DFT results

Calculations on Ag2CaS2 (P-3m1) with PBEsol-1/2 yield a band gap in PBEsol-1/2 of 2.32 eV.